Calculated properties

LDA gives Ba2CN2BrCl (Cm) a formation energy of -1.9 eV/atom.

PET-OMat-S (machine-learned potential) predicts that MgYPtGe2 (I-4m2) has a formation energy of -0.7 eV/atom.

WC predicts that LaSeO3F (P-1) (remark: doubtful: it includes the strain energy of another functional's geometry) has a formation energy of -2.4 eV/atom.

AM05 predicts that monoclinic NaAuGeSe2 (P2/c, no. 13) (remark: doubtful: it includes the strain energy of another functional's geometry) has a formation energy of -0.4 eV/atom.